Simulation summary

1. ZnMn2O4 [I41/amd], +2.4% uniaxial strain along [001]: PBEsol (remark: not the ground state) largest spin moment on one atom 3.614 μB, energy relative to the unstrained cell 1.968 meV/atom, uniaxial stress, positive in tension 2.631 GPa